First-principles data

Formula	Case	Theory	Remark	Result
TiN (100), bare	reaction MoCl5 → MoCl4* + Cl* at a full inhibitor layer of methanesulfonic acid (bound by MeSO3H → CH3SO3* + ½ H2; 5.6 per nm²), less one molecule per cell,, 1.78 nm² cell	rev-vdW-DF2//r2SCAN+rVV10	not checked against measurements	E(adsorbed products) − E(separated reactants) -1.26 eV
OH-terminated amorphous HfO2 (6.7 OH nm⁻²)	reaction [C6H6N]* + ZrCl4 → Cl* + [C6H6N]ZrCl3 at a full inhibitor layer of aniline (bound by aniline + OH* → C6H6N* + H2O; 4.2 per nm²), less one molecule per cell,, 1.19 nm² cell	optB88-vdW//r2SCAN+rVV10	not checked against measurements; one patch of a glass that a learned potential made	reaction energy to the fully separated products, referenced to the separated reactants 0.31 eV
OH-terminated amorphous SiO2 (4.1 OH nm⁻²)	reaction O-H* + Ta(NtBu)(NMe2)3 → O-Ta(NtBu)(NMe2)2* + HNMe2 (Ta(NtBu)(NMe2)3 = (tert-butylimido)tris(dimethylamido)tantalum) at a full inhibitor layer of (dimethylamino)trimethylsilane (bound by SiMe3(NMe2) + H* → SiC3H9* + C2H7N; 2.8 per nm²), 1.45 nm² cell	r2SCAN+rVV10	not checked against measurements; one patch of a glass that a learned potential made; the slab has a lower form	E(adsorbed products) − E(separated reactants) 0.44 eV; reaction energy to the fully separated products, referenced to the separated reactants 0.72 eV
Ru(0001) surface with a full monolayer of hydrogen adsorbed at fcc sites	reaction Ru(tmm)(CO)3 → C7H5O3Ru* + H* (by C-H scission; Ru(tmm)(CO)3 = tricarbonyl(trimethylenemethane)ruthenium), 1.01 nm² cell	RPBE//r2SCAN+rVV10	not checked against measurements	E(adsorbed products) − E(separated reactants) 2.64 eV
clean W(110) surface	reaction Hf(NMe2)4 → C8H23HfN4* + H* (by C-H scission; Hf(NMe2)4 = tetrakis(dimethylamido)hafnium) at a full inhibitor layer of pinacolborane (bound by HBpin → BC6H12O2* + ½ H2; 2.7 per nm²), 1.48 nm² cell	optB88-vdW//r2SCAN+rVV10	not checked against measurements; a product has no bond to the surface, and might desorb	E(adsorbed products) − E(separated reactants) -0.02 eV
clean Cu(100) surface	reaction Ru(tmm)(CO)3 → Ru(tmm)(CO)2* + CO* (Ru(tmm)(CO)3 = tricarbonyl(trimethylenemethane)ruthenium) at a full inhibitor layer of aniline (bound by aniline → C6H6N* + ½ H2; 3.9 per nm²), 1.01 nm² cell	r2SCAN+rVV10	not checked against measurements; a surface atom is drawn up, over an unknown barrier	E(adsorbed products) − E(separated reactants) 1.92 eV